Calculated properties

| crystal | space group | case | functional | remark | result |
|---|---|---|---|---|---|
| trigonal InSiTe₃ | P3̄1m, No. 162 | Te_{In} | a hydrogen-like model (on r2SCAN+rVV10's band mass) | a hydrogen-like estimate | HSE06 donor ionization energy 0.02 eV; HSE06 trap depth of the deepest defect level, relative to the nearest band edge 0.02 eV |
| orthorhombic Tm₂TiO₅ | Pnma, No. 62 | Oᵢ | the study of a defect in HSE06 (with r2SCAN's lattice and size correction) | 4f levels left out | HSE06 donor ionization energy 5.13 eV; HSE06 defect acceptor level above the VBM 2.62 eV; HSE06 trap depth of the deepest defect level, relative to the nearest band edge 2.62 eV |